First-principles data

DFT (r2SCAN) predicts that orthorhombic intermetallic PdAgZn5 [Imma] has a Pd 4d PDOS per atom integrated over occupied states of 9.6, a centre of gravity of the occupied Pd 4d states with respect to the Fermi energy of -3.48 eV, an Ag 4d PDOS per atom integrated over occupied states of 9.9, a centre of gravity of the occupied Ag 4d states with respect to the Fermi energy of -5.15 eV, a Zn 3d PDOS per atom integrated over occupied states of 10 and a centre of gravity of the occupied Zn 3d states with respect to the Fermi energy of -7.61 eV.
r2SCAN+rVV10 predicts that triclinic C14H18F2N6O6 [P-1] has a N 2p PDOS per atom integrated over occupied states of 3.9, a band center ε_2p − E_VBM of occupied N states of -5.08 eV, a F 2p PDOS per atom integrated over occupied states of 5.3 and a band center ε_2p − E_VBM of occupied F states of -6.19 eV.